Within r2SCAN, strontium monoaluminate (space group C2) is found to have a high-field saturated carrier velocity from the textbook expression of 0.90 10⁵ m/s.